DFT results

PBEsol gives amorphous Ni36Al24N40 (melt-quenched, begun with parallel moments) (remark: some light atoms bonded to each other; its elements have begun to separate, so it may depend on the cell's size; not fully relaxed; a learned potential made the glass) a shortest distance from Al to the nearest Al of 2.51 Å, a shortest distance from Al to the nearest Ni of 2.34 Å, a shortest distance from Al to the nearest N of 1.77 Å, a shortest distance from Ni to the nearest Ni of 2.27 Å, a shortest distance from Ni to the nearest N of 1.72 Å and a shortest distance from N to the nearest N of 1.12 Å.